Calculated properties

When a neutral vacant silver site in potassium silver fluoride K₃Ag₂F₇ (space group Ccce, No. 68) (24-atom cell, chemical potentials of the pure elements) is calculated with r2SCAN meta-GGA, the E_f is 2.4 eV.